YbHgF4 (P4/mmm) / DFT (r2SCAN) / states at Fermi level with spin-orbit coupling: 0.96 per eV per atom
orthorhombic La$_2$Mg$_4$CoPt (Amm2) / DFT (r2SCAN) / states at Fermi level with spin-orbit coupling: 0.52 per eV per atom / cohesive energy with spin-orbit coupling: 3.41 eV/atom
tetragonal FeNi$_{12}$Sn$_3$ (P4/mmm) / DFT (r2SCAN) / states at Fermi level with spin-orbit coupling: 0.44 per eV per atom
trigonal K$_3$Ag$_2$PbF$_9$ (P$\bar{3}$m1) / DFT (r2SCAN) / states at Fermi level with spin-orbit coupling: 0.28 per eV per atom
Sr3In2Sn3 (Cmcm) / DFT (r2SCAN) / states at Fermi level with spin-orbit coupling: 0.26 per eV per atom
trigonal Cs$_3$Ag$_2$PbCl$_9$ (P$\bar{3}$m1) / r²SCAN+rVV10 / states at Fermi level with spin-orbit coupling: 0.31 per eV per atom
tetragonal La$_2$Pt$_6$SiB (I4mm) / DFT (r2SCAN) / states at Fermi level with spin-orbit coupling: 0.40 per eV per atom / cohesive energy with spin-orbit coupling: 5.96 eV/atom
orthorhombic ScCrTe$_4$ (Imma) / r²SCAN+rVV10 / states at Fermi level with spin-orbit coupling: 0.37 per eV per atom
tetragonal La$_2$RuIrP$_2$O$_2$ (P$\bar{4}$m2) / DFT (r2SCAN) / states at Fermi level with spin-orbit coupling: 0.15 per eV per atom / cohesive energy with spin-orbit coupling: 6.33 eV/atom
Rb2Np2Se5 (Cmce) / r²SCAN+rVV10 / states at Fermi level with spin-orbit coupling: 0.20 per eV per atom
orthorhombic PtCu$_4$Au (Pmmm) / DFT (r2SCAN) / states at Fermi level with spin-orbit coupling: 0.30 per eV per atom
rhombohedral Tl$_2$NiRh$_3$F$_{12}$ (R$\bar{3}$m) / r²SCAN+U / states at Fermi level with spin-orbit coupling: 0.23 per eV per atom
Zr4InC2Sb (P-6m2) / DFT (r2SCAN) / states at Fermi level with spin-orbit coupling: 0.35 per eV per atom
tetragonal MnIr$_4$Al$_3$ (I4/mmm) / DFT (r2SCAN) / states at Fermi level with spin-orbit coupling: 0.17 per eV per atom / cohesive energy with spin-orbit coupling: 5.83 eV/atom
orthorhombic Ho$_2$Ni$_2$Pb (Cmmm) / DFT (r2SCAN) / states at Fermi level with spin-orbit coupling: 0.56 per eV per atom
monoclinic UV$_2$Se$_6$ (C2/m) / r²SCAN+rVV10 / states at Fermi level with spin-orbit coupling: 0.55 per eV per atom